Calculated properties

| crystal | space group | case | functional | calculated electronic band gap [eV] |
|---|---|---|---|---|
| Zn2MnBa2P2O2 | I4/mmm | lattice parameters set to Ba2MnZn2As2O2 values | HSE06 | 0.00 |